Simulation summary

| Compound | System | Method | Remark | d_min(Al–Al) [Å] | Longest Al–Al bond [Å] | Interatomic distance of the Al-Cl bond (substrate to adsorbate) [Å] |
|---|---|---|---|---|---|---|
| bare Al(111) slab | surface Al atom (bonded to 9 Al, and to Cl of the adsorbate; 0.2 Å above the adsorbate-free surface's top heavy atom) beside the adsorbed product of the step SiH2Cl* → SiH2* + Cl* (earlier: SiH2Cl2 dissociates at its bond to Cl), coverage 0.91 per nm² | r2SCAN+rVV10 | the product may have lower forms | 2.78 | 3.01 | 2.21 |